Calculated properties

Hydrogen substituting for antimony in GaSb (neutral charge state, relaxed off-site H, interstitial-vacancy-like configuration) was studied in PBEsol (remark: its small supercell probably lowers the symmetry; from a small supercell, whose images affect the defect strongly), where its closest H···Ga contact distance among Ga atoms adjacent to H or to its site before relaxation equals 1.61 Å, its d(H–Ga) for the 2nd closest Ga neighboring H or its starting site equals 2.81 Å, its 3rd shortest H–Ga distance, counting neighbors of H and of its unrelaxed position equals 2.82 Å, its interatomic distance between H and the 4th nearest of the gallium atoms neighboring it or its starting position equals 3.43 Å and its length of each of the 2 shortest H–Sb contacts, counting neighbors of H and of its unrelaxed position equals 3.50 Å.